With transition-state theory with Eckart tunneling on ωB97M-V//ωB97X-D3(BJ), we obtain for the protolytic elimination of C$_{2}$H$_{6}$ from Ga(C$_{2}$H$_{5}$)$_{2}$I + HI to form Ga(C$_{2}$H$_{5}$)I$_{2}$ in the gas phase (remark: this method missed its lab check on rates) a log10 of the rate constant in cm³ molecule⁻¹ s⁻¹ (100 °C, high-pressure limit) of -18.6, a log10 of the rate constant in cm³ molecule⁻¹ s⁻¹ (200 °C, high-pressure limit) of -17.6, a log10 of the rate constant in cm³ molecule⁻¹ s⁻¹ (300 °C, high-pressure limit) of -16.9 and a log10 of the rate constant in cm³ molecule⁻¹ s⁻¹ (400 °C, high-pressure limit) of -16.3.
Calculations on adsorbed CHCHC splitting into adsorbed CHC and CH on tetragonal MoSi$_{2}$(110) with Mo/Si termination with RPBE//rev-vdW-DF2 yield an activation barrier from the adsorbed reactant of 2.02 eV.
With r2SCAN+rVV10 + harmonic transition-state theory on rescaled rev-vdW-DF2 geometries and vibrations, we obtain for F diffusion toward the bulk at the Rh(100) surface (1.7 F atoms/nm², from its most stable site on the surface to that 2.15 to 4.3 Å deep) (remark: not checked against measurements; the saddle leads to a state with a displaced host atom) a log10 of the rate constant in s⁻¹ (200 °C) of -45.7, a log10 of the rate constant in s⁻¹ (300 °C) of -35.6 and a log10 of the rate constant in s⁻¹ (400 °C) of -28.5.
With HISS, we obtain for an N vacancy near the interface of Si3N4 on the polar faces of GaN (0.8 Å into the GaN from interface 2, the N face, (000-1), of GaN against Si3N4, at a site bonded to 3 Ga + 1 Si) (remark: one site in one model; not converged with the cell's size; the same calculation in HSE06 missed its lab check) an effective correlation energy U (charge 0) of -0.96 eV, an effective correlation energy U (charge -1) of 1.43 eV and an effective correlation energy U (charge -2) of 0.15 eV.
Calculations on Mo on Cd's site in zinc-blende CdTe in F-43m (net spin 2 μB at charge +2 and 3 μB at charge +1) with DD-r2SCAN yield a mass-weighted displacement ΔQ between the charge states (+2/+1) of 6.31 amu^½ Å and a largest displacement of an atom between the charge states (+2/+1) of 0.24 Å.
With LC-ωPBE-D3(BJ)/SMD//B3LYP-D4, we obtain for the aqueous cleavage of the Si-C bond of SiF3-CH2Cl (a cluster model of a low-k film, as made or after a plasma) by water (3 further explicit waters, in pure water, associative path) (remark: this method missed its lab check; no saddle was found, so a constrained structure stands in for it) a Gibbs energy of the first transition state relative to the separated reactants (Si-O forms, 25 °C) of 23.0 kJ/mol.
With rev-vdW-DF2, we obtain for the reaction Si$_{3}$H$_{8}$* → SiH$_{3}$SiHSiH$_{3}$* + H* on Ru/Si-terminated CsCl-type RuSi(110) precovered with 14.4 Si per nm² (0.97 nm² cell) (remark: the surface itself rearranges) a Si-H distance in the transition state (breaking bond) of 1.73 Å, a magnitude of the transition state's imaginary frequency (rigid slab) of 232 cm-1, a net Bader charge on the adsorbate in the transition state of -0.28 e and a zero-point correction to the forward barrier of -0.09 eV.
With r2SCAN+rVV10//rev-vdW-DF2, we obtain for the reaction CH3N(CH)CH2* → CH3NCH2* + CH* on Pt(111) (remark: not checked against measurements) a reaction energy (each species adsorbed separately) of -0.37 eV.
Calculations on the gas-phase oxidative addition Rh(acac)(cod) + CH4 → RhH(acac)(CH3)(cod) (acac: acetylacetonate, cod: 1,5-cyclooctadiene) with r2SCAN-D4//ωB97X-D3(BJ) (remark: the same calculation in ωB97M-V missed its lab check on activation energies) yield an activation enthalpy at 298 K (from separated reactants, singlet path) of 140.9 kJ/mol.
Calculations on an ordered monolayer of the carboxylic acid C8H8O2 (R-COOH → RCOO* + ½ H2, R = benzyl) on pristine (0001) facet of Co (3.17 molecules per nm², 1 per cell) with BEEF-vdW on rev-vdW-DF2 geometries (remark: not checked against measurements) yield a reaction energy per molecule (from the uncoated surface and the gas, negative if favourable) of -0.98 eV and a work function of the uncoated surface of 5.14 eV.
Calculations on the band of the antisymmetric Si-H stretch of SiH3 bonded to Si (2 modes per cell) at the reacting site after the step SiH3Cl(g) → SiH3* + Cl* (at the two atoms of one dimer (bare Si and bare Si)) on Si(001)-2×1 with all other surface sites capped by H (2.4 nm² cell) with r2SCAN+rVV10 (remark: the product may have lower forms) yield a harmonic wavenumber (intensity-weighted mean) of 2216 cm-1, an anharmonic wavenumber (Morse estimate) of 2139 cm-1 and a harmonic wavenumber with D in place of H of 1601 cm-1.
With RPBE//r2SCAN+rVV10, we obtain for the reaction Cr(CH3)* + F* + CH4(g) → Cr(CH3)2* + HF(g) at a top Cr atom (originally bonded to 5 F) on CrF$_{3}$(01$\bar{1}$2) at its fivefold site (1.27 nm² cell) (remark: not checked against measurements; a state may be metastable; its electronic state is in doubt) a reaction energy of the ligand's uptake of 2.80 eV.
With HSE, we obtain for the complex formed by a P dopant on a Si site and a B dopant on a Si site in quartz (silicon dioxide) in P3$_{2}$21 (net spin 1 μB at charge -1 and 0 μB at charge -2, in a metastable form at charge -2) (remark: one charge is never the lowest (negative U); the pair isn't bound at some charges) a transition level above valence band (-1/-2) of 6.37 eV and a transition level below conduction band (-1/-2) of 1.45 eV.
With RPBE//rev-vdW-DF2, we obtain for atomic C adsorbed on Al/Co-terminated CoAl(110) precovered with 4.4 N per nm² (0.91 nm² cell) (remark: the same calculation in rev-vdW-DF2 missed its lab check on clean surfaces; the program warned about an electronic state) a formation energy (against CH4(g) and H2(g)) of 2.56 eV and a change in adsorption energy from the clean surface (positive if weaker) of 0.61 eV.
With HSE06 on r2SCAN+rVV10 geometries, we obtain for an α-In2Se3-type monolayer of Ga2Te3 (in a form with sixfold metals and the middle anion centred (AbCaB), on the polar form's lattice) (remark: not checked against measurements; the polar form is unstable) an energy relative to the polar form of 516.11 meV per 5-atom cell.
Calculations on the intermediate of the aqueous Si(OSiH$_{3}$)F$_{2}$-OSiH$_{3}$ + OH⁻ reaction (Si–O cleavage, SiO$_{2}$ cluster model) (no further explicit waters, etchant at 1 mol/L, associative path; at this point: adduct) with ωB97M-V/SMD//B3LYP-D4 yield a Si-O Wiberg bond order (bond to the leaving group) of 0.66, an intrinsic atomic orbital charge on the central Si of 1.94 e and an intrinsic atomic orbital charge on the leaving O of -1.03 e.